DFT results

NaLiGe2F6 in C2/c | DFT-HSE06 | calculated energy gap: 5.06 eV
YSc₂MgPd₄ in R3̄m | DFT-r2SCAN | per-atom electron population of the occupied Y(4d) states: 2.1 | centroid of the occupied Y 4d PDOS (E_F = 0): -2.68 eV | per-atom electron population of the occupied Sc(3d) states: 1.7 | centroid of the occupied Sc 3d PDOS (E_F = 0): -2.34 eV | per-atom electron population of the occupied Pd(4d) states: 9.4 | centroid of the occupied Pd 4d PDOS (E_F = 0): -3.51 eV
C15H17NO3 in P21 | r2SCAN+rVV10 | per-atom electron population of the occupied N(2p) states: 3.2 | mean energy of the filled nitrogen 2p states measured from the valence band edge: -3.58 eV
NaTlPb₂Cl₈ in P2/m | r2SCAN+rVV10 | nearest-neighbour bond length d(Tl–Cl): 2.61 Å | nearest-neighbour bond length d(Na–Cl): 2.77 Å | nearest-neighbour bond length d(Pb–Cl): 2.79 Å